[PBE] TiPtSi(110) slab in F-43m, d_slab = 6.3 Å: workfunction = 4.1 eV
[optB88-vdW] iron oxychloride in Pmmn, atomically thin sheet, 1 monolayer (remark: not the ground state): cleaving energy = 0.3 J/m²
[PET-OMAD-S (machine-learned potential)] Tl3AsSeS2 in Cm: ΔH_f = -0.3 eV/atom
[PBEsol] CrNi3 in P-6m2: total magnetic moment per atom = 0.2 μ_B/atom
[PBE+D3(BJ)] Mo3ReS8 in Imm2, neutral rhenium on the molybdenum site (site 1 of 2), supercell of 24 atoms: avg. 1NN radial relaxation around the defect (+ outward, − inward) = -0.008 Å, largest host-atom relaxation distance = 0.080 Å
[PBEsol] Cd3Zn3S4Se2 in P3m1: ΔH_f = -0.7 eV/atom
[PBEsol] KLaTiO4 in P4/nmm, (100) surface, 7.6 Å film: nearest-neighbor distance averaged over all atoms = 2.089 Å, extent of the slab's atomic coordinates along the surface normal = 6.057 Å, shortest interatomic distance = 1.718 Å
[PBEsol] CoPtNi2Si4 in Pm, gallium substituting for silicon (site 2 of 4), doped with 25% gallium: density of states N(E) averaged over approximately E_F ± 0.4 eV = 0.378 states/eV per atom